Simulation summary

Calculations on BiIn<sub>6</sub>Sb<sub>2</sub>SeTe<sub>2</sub> [C2/m, #12] with TPSS (remark: doubtful: it includes the strain energy of another functional's geometry) yield an alloy formation enthalpy from the C2/m parent compounds In<sub>6</sub>Sb<sub>3</sub>Te<sub>2</sub>Se and In<sub>6</sub>Bi<sub>3</sub>Te<sub>2</sub>Se of -0.466 meV/atom.